First-principles data

When a surface W atom (bonded to 10 W, and to 2 C of the adsorbate; 0.1 Å above the adsorbate-free surface's top heavy atom) beside intact adsorbed pyrrole on bare (110)-oriented tungsten surface (θ = 0.88 nm⁻²) is calculated with r²SCAN+rVV10, the shortest bond length W-W is 2.71 Å, the longest bond length W-W is 3.24 Å and the bond length W-C (to the adsorbate) is 2.45 Å.